Calculated properties

Ti4NbNi4P4 (I4/m) by r2SCAN => bulk modulus B0 201 GPa
PbSnS2 (Pmc21) by r2SCAN+rVV10 => bulk modulus B0 37 GPa
CuSiAsTe (R3m) by r2SCAN+rVV10 => bulk modulus B0 70 GPa
Mg2GeS4 (Pnma) by r2SCAN => bulk modulus B0 58 GPa
BeCdGe2P4 (I-42m) by r2SCAN => bulk modulus B0 82 GPa
W2Ga5 (P4/mbm) by r2SCAN => bulk modulus B0 157 GPa
Ga2Al3O8 (C2/m) by r2SCAN => bulk modulus B0 192 GPa
Pt5SnP (P4/mmm) by r2SCAN => bulk modulus B0 220 GPa
Mn5Al8 (I-43m) by r2SCAN => bulk modulus B0 105 GPa
Ta2Te (P21/m) by r2SCAN => bulk modulus B0 125 GPa
beta-Mn-type Pd3Ag2S by r2SCAN => bulk modulus B0 124 GPa
LuMgGaS4 (Imma) by r2SCAN => bulk modulus B0 73 GPa
Zr24W7ReN48 (Cm) by r2SCAN => bulk modulus B0 187 GPa
Y3GeS2 (Immm) by r2SCAN => bulk modulus B0 85 GPa
BaCoO2 (P3121) by r2SCAN+U => bulk modulus B0 91 GPa
Mg3PaN4 (P2/c) by r2SCAN => bulk modulus B0 143 GPa